Simulation summary

r2SCAN meta-GGA predicts that the Co-doped Σ9 (114)[11̄0] symmetric tilt grain boundary in bcc W (substitutional at W site, 2.35 solute atoms/nm²) has a shortest cobalt-tungsten distance of 2.47 Å, a Q_Bader of solute Co of -0.59 e and an increase in normal expansion over the pure, solute-free grain boundary of -0.19 Å.